{"formula": "MgZnGeO4", "sg": "Cm, no. 8", "xc": "r2SCAN", "formation energy [eV/atom]": -2.00}
{"formula": "UGeO4", "sg": "I41/a", "xc": "r2SCAN", "remark": "doubtful: it includes the strain energy of another functional's geometry", "formation energy [eV/atom]": -2.77}
{"formula": "Sc2SSe2", "sg": "Immm", "xc": "PBEsol", "formation energy [eV/atom]": -1.79}
{"formula": "ordered AgAl0.75Ga0.25Te2", "sg": "Cm, no. 8", "xc": "PET-OMat-S (machine-learned potential)", "formation energy [eV/atom]": -0.28}
{"formula": "KAgF6", "sg": "R-3m", "xc": "mBEEF", "remark": "doubtful: it includes the strain energy of another functional's geometry", "formation energy [eV/atom]": -1.53}
{"formula": "Nb3W3Al2", "sg": "R32, no. 155", "xc": "PBEsol", "formation energy [eV/atom]": -0.12}
{"formula": "NiWP2", "sg": "P6_3/mmc, no. 194", "xc": "BEEF-vdW", "remark": "doubtful: it includes the strain energy of another functional's geometry", "formation energy [eV/atom]": -0.43}
{"formula": "RhPt3", "sg": "R-3m, no. 166", "xc": "PBEsol", "formation energy [eV/atom]": 0.00}
{"formula": "Ba2TaO4", "sg": "I4/mmm", "xc": "r2SCAN", "formation energy [eV/atom]": -3.05}
{"formula": "ScAgZn2", "sg": "Fm-3m, no. 225", "xc": "r2SCAN+SOC", "remark": "doubtful: it includes the strain energy of another functional's geometry", "formation energy [eV/atom]": -0.29}
{"formula": "ordered Zn0.4Hg0.6Se0.2Te0.8", "sg": "C2, no. 5", "xc": "MS1", "remark": "doubtful: it includes the strain energy of another functional's geometry", "formation energy [eV/atom]": -0.33}
{"formula": "HfTi2V2N5", "sg": "I4/mmm, no. 139", "xc": "r2SCAN", "formation energy [eV/atom]": -1.59}
{"formula": "SrPd4In6", "sg": "I-42m, no. 121", "xc": "WC", "remark": "doubtful: it includes the strain energy of another functional's geometry", "formation energy [eV/atom]": -0.50}
{"formula": "Ta3Al", "sg": "Cmcm, no. 63", "observed": "Ta3Al (phase not stated): formation enthalpy = -37.2 kJ/mol (298 K, Knudsen effusion mass spectrometry)", "xc": "PBEsol", "formation energy [eV/atom]": -0.14}
{"formula": "NaAuSe2", "sg": "P2_1/c, no. 14", "xc": "vdW-DF-cx", "remark": "doubtful: it includes the strain energy of another functional's geometry", "formation energy [eV/atom]": -0.44}
{"formula": "C40 CrSi2", "observed": "formation enthalpy = -77.4 kJ/mol (298.15 K)", "xc": "r2SCAN", "formation energy [eV/atom]": -0.24}
{"formula": "Sc5PtAu4", "sg": "P4/mmm", "xc": "r2SCAN+SOC", "remark": "doubtful: it includes the strain energy of another functional's geometry", "formation energy [eV/atom]": -0.98}
{"formula": "Ni3Co2Pt", "sg": "Pm, no. 6", "xc": "BEEF-vdW", "remark": "doubtful: it includes the strain energy of another functional's geometry", "formation energy [eV/atom]": 0.00}
{"formula": "V3SnGe5", "sg": "C2", "xc": "BLYP", "remark": "doubtful: it includes the strain energy of another functional's geometry", "formation energy [eV/atom]": 0.24}
{"formula": "Cr2Co5Ir", "sg": "I4/mmm", "xc": "PBEsol", "remark": "doubtful", "formation energy [eV/atom]": -0.02}
{"formula": "HgGeSe", "sg": "P2_1/m, no. 11", "xc": "r2SCAN", "remark": "doubtful: it relaxed to a cell whose proportions differ from the given one's by over 8%", "formation energy [eV/atom]": -0.10}
{"formula": "BaBi2O4", "sg": "R-3m, no. 166", "case": "ultrathin sheet, number of layers: 1", "xc": "PBEsol+D3(BJ)", "remark": "doubtful: it includes the strain energy of another functional's geometry", "formation energy [eV/atom]": -1.68}
{"formula": "ordered Hf0.5Ti0.5Pd2Al", "sg": "P-6m2, no. 187", "xc": "r2SCAN", "formation energy [eV/atom]": -0.78}
{"formula": "Fr2NbSeBr5", "sg": "I4mm, no. 107", "xc": "PET-MAD-S 1.6+D3(BJ) (machine-learned potential)", "formation energy [eV/atom]": -1.66}
{"formula": "Ca3AuIn3Ge2", "sg": "P-62m, no. 189", "xc": "PBEsol", "formation energy [eV/atom]": -0.63}
{"formula": "RhNi3Si2", "sg": "Pmc2_1, no. 26", "xc": "r2SCAN+rVV10", "formation energy [eV/atom]": -0.64}
{"formula": "Ta3Te2", "sg": "I4/mmm, no. 139", "case": "ultrathin sheet, number of layers: 1", "xc": "PET-OMAD-S (machine-learned potential)", "remark": "doubtful: it includes the strain energy of another functional's geometry", "formation energy [eV/atom]": -0.26}
{"formula": "Cs2AgBiI4Br2", "sg": "I4/mmm, no. 139", "xc": "MS2", "remark": "doubtful: it includes the strain energy of another functional's geometry", "formation energy [eV/atom]": -1.09}
{"formula": "Bi2S2Te", "sg": "R-3m, no. 166", "case": "ultrathin sheet, number of layers: 1", "xc": "r2SCAN+D3(BJ)", "formation energy [eV/atom]": -0.30}
{"formula": "Ti2Pd2GaSb", "sg": "I-42d, no. 122", "xc": "SevenNet-0 (machine-learned potential)", "formation energy [eV/atom]": -0.62}
{"formula": "Ba3Sr2In4", "sg": "P-3m1, no. 164", "xc": "MACE-MPA-0 (machine-learned potential)", "formation energy [eV/atom]": -0.36}
{"formula": "Ag4Zn", "sg": "C2/m, no. 12", "xc": "BLYP", "remark": "doubtful: it includes the strain energy of another functional's geometry", "formation energy [eV/atom]": 0.06}